When the (Al_{Hf}–Ti_{Hf}) defect complex in HfO2 (hafnium(IV) oxide) in Pca21 (charge 0, spin 1/2, about C1 symmetry, nucleus: O with 1 Al at 1.88 Å, 1 Hf at 2.23 Å and 1 Ti at 2.70 Å, with the most spin) is calculated with PBEsol on HSE06 geometries (remark: a lower, rearranged state exists; the electron may be partly the host's own), the ¹⁷O isotropic hyperfine coupling constant is -28.6 MHz, the uniaxial hyperfine constant b of the oxygen-17 nucleus (A∥ = a + 2b) is -91.5 MHz, the oxygen-17 quadrupole coupling constant (QCC) is -9.08 MHz and the spin-up minus spin-down electron count in the atom's Voronoi cell is 0.601 electrons.
When the (Sc_{Zr}–H_{i}) defect complex in monoclinic zirconium(IV) oxide in P21/c (charge +1, spin 1/2, about C1 symmetry, nucleus: O with 1 H at 1.85 Å, 2 Zr at 2.07 to 2.20 Å and 1 Sc at 2.11 Å, 2.68 Å from the atom with the most spin) is calculated with DD-PBE0 on HSE06 geometries (remark: a lower, rearranged state exists), the ¹⁷O isotropic hyperfine coupling constant is -14.7 MHz, the uniaxial hyperfine constant b of the oxygen-17 nucleus (A∥ = a + 2b) is -14.0 MHz, the oxygen-17 quadrupole coupling constant (QCC) is -1.33 MHz and the spin-up minus spin-down electron count in the atom's Voronoi cell is 0.084 electrons.
When the (La_{Al}–Y_{Al}) defect complex in α-aluminum(III) oxide in R-3c (charge +1, spin 1/2, about C1 symmetry, nucleus: O with 2 Al at 1.88 to 1.95 Å, 1 O at 2.12 Å, 1 La at 2.20 Å and 1 Y at 2.26 Å, 2.12 Å from the atom with the most spin) is calculated with DD-PBE0 on HSE06 geometries, the ¹⁷O isotropic hyperfine coupling constant is -82.4 MHz, the uniaxial hyperfine constant b of the oxygen-17 nucleus (A∥ = a + 2b) is -71.6 MHz, the oxygen-17 quadrupole coupling constant (QCC) is -6.94 MHz and the spin-up minus spin-down electron count in the atom's Voronoi cell is 0.421 electrons.
When the (O_{i}–O_{i}) defect complex in cubic yttrium sesquioxide (charge +1, spin 1/2, about C1 symmetry, nucleus: O with 4 Y at 2.21 to 2.33 Å, 2.88 Å from the atom with the most spin) is calculated with DD-PBE0 on HSE06 geometries, the ¹⁷O isotropic hyperfine coupling constant is -3.48 MHz, the uniaxial hyperfine constant b of the oxygen-17 nucleus (A∥ = a + 2b) is -3.33 MHz, the oxygen-17 quadrupole coupling constant (QCC) is -0.94 MHz and the spin-up minus spin-down electron count in the atom's Voronoi cell is 0.017 electrons.
We ran HSE06 on the (Y_{Hf}–H_{i}) defect complex in HfZrO4 (hafnium zirconate) in Pc (polar orthorhombic phase, Hf and Zr in alternate (001) planes, charge +1, spin 1/2, about C1 symmetry, nucleus: O with 2 Zr at 2.08 to 2.15 Å, 1 Hf at 2.17 Å and 1 Y at 3.06 Å, 2.74 Å from the atom with the most spin) and found that its ¹⁷O isotropic hyperfine coupling constant is -7.09 MHz, its uniaxial hyperfine constant b of the oxygen-17 nucleus (A∥ = a + 2b) is -7.33 MHz, its oxygen-17 quadrupole coupling constant (QCC) is 0.68 MHz, its EFG asymmetry parameter η is 0.86, its spin-up minus spin-down electron count in the atom's Voronoi cell is 0.041 electrons and its s-projected spin magnetization within the atom's PAW sphere is 0.001 electrons.